| Formula | Space group | System | Theory | Remark | Result | lab value |
|---|---|---|---|---|---|---|
| (0001)-oriented ilmenite CdSnO3 surface | #148 | 15.0 Å film | PBE | - | ionization potential 6.36 eV | - |
| InGaAlSb3 | #156 | - | PBEsol | - | lattice constant a 4.434 Å; lattice constant c 10.87 Å | - |
| Ti2Sn2S7Se | #156 | neutral Ti vacancy defect (VTi) (next to 6 S), 36-atom cell | LDA | - | computed gap between filled and empty levels 0.000 eV | - |
| SnCuO2 | #99 | 2D sheet, 1 layer | MACE-MPA-0 (machine-learned potential) | doubtful: it includes the strain energy of another functional's geometry | formation energy -0.96 eV/atom | - |
| (11-20)-oriented Al2O3 surface | #160 | 10.6 Å film | r²SCAN | doubtful: it includes the strain energy of another functional's geometry | surface energy 1.73 J/m2 | Al2O3 (phase not stated): mean surface energy = 0.905 J/m² (face) |
| GeSi4C | #156 | - | PBEsol | - | density of states within about 0.4 eV of the Fermi level 0.135 states/eV per atom | - |
| La3Co4Sn13 | Pm-3n | Al substituting for Sn (12-fold site), 1 in 26 | PBE | doubtful: it includes the strain energy of another functional's geometry | substitution energy 0.32 eV | - |
| InGa3Se4 | #6 | - | PET-OMat-S+D3(BJ) (machine-learned potential) | - | bulk modulus 31 GPa | - |
| SnGe2Si3N8 | #6 | Sb-for-Ge substitution (SbGe) (site 1 of 2), 1 in 4 | PBE | doubtful | net spin moment of the cell 0.333 μB; largest spin moment on one atom 0.124 μB | - |
| (0 1 0)-oriented CrB-type ZrNi surface | - | 10.0 Å film | LDA | - | work function 3.86 eV | - |
| HfTiSi2O8 | #119 | P-for-O substitution (PO) (site 2 of 2), 1 in 24 | LDA | - | net spin moment of the cell 1 μB; largest spin moment on one atom 0.318 μB | - |
| Sc2Au2SnGe | P-4m2 | neutral Sn interstitial, 24-atom cell | r²SCAN | - | computed gap between filled and empty levels 0.000 eV | - |
| (10-10)-oriented wurtzite BP surface | - | 16.6 Å film | r²SCAN | doubtful: it includes the strain energy of another functional's geometry | surface energy 1.59 J/m2 | - |
| ZrTi3N4 | #221 | neutral Zr vacancy defect (VZr), 32-atom cell, from the pure elements | MACE-MPA-0 (machine-learned potential) | - | formation energy 3.44 eV | - |
| (1 1 0)-oriented TiSnSe4 surface | #74 | 7.8 Å film | PBE | - | ionization potential 5.68 eV | - |
| (11-20)-oriented Ge3Si surface | #160 | 4.0 Å film, hydrogen-capped | r²SCAN | - | ionization potential 5.08 eV | - |